According to r²SCAN, La2Fe2In [Immm] has a net spin moment of 0.00 μ_B/atom.
According to r²SCAN+U, Sr2CoO2Cl2 [I4/mmm] has a net spin moment of 0.00 μ_B/atom.
At the r²SCAN level, Ce3Pd5Si [Imma] shows a net spin moment of 0.32 μ_B/atom.
At the r²SCAN level, NbRu4Sn3 [I4/mmm] shows a net spin moment of 0.11 μ_B/atom.
According to r²SCAN, La2NiIr4Ge3 [P-4m2] has a net spin moment of 0.00 μ_B/atom.
At the r²SCAN+rVV10 level, KInPuCl5 [P-1] shows a net spin moment of 0.62 μ_B/atom.
According to r²SCAN+rVV10, C22H26CuF6N6O2Si [P-1] has a net spin moment of 0.02 μ_B/atom.
According to r²SCAN, BaCoAs2 [Fmm2] has a net spin moment of 0.00 μ_B/atom.